formula; symmetry; case; theory; remark; result
Hf₃N₂; R3m, no. 160; (112̄0)-oriented surface, 4.8 Å thin film; PBE; -; surface formation energy 2.21 J m-2
SnInAg; P3m1, no. 156; (112̄0)-oriented surface, 8.5 Å thin film; PBEsol; doubtful: it includes the strain energy of another functional's geometry; surface formation energy 0.41 J m-2
YSeH; P-6m2; Sb substituting for Se, 1 in 8; PBEsol; doubtful: the moment doesn't fit the electron count, so bands are partly filled on this k-mesh; "total spin moment per cell 0.772 μ_B; maximum site-projected spin moment 0.495 μ_B"
ZnMgSr₄N₄; Cmmm, no. 65; (100)-oriented surface, 8.1 Å thin film; PBEsol; -; surface formation energy 0.53 J m-2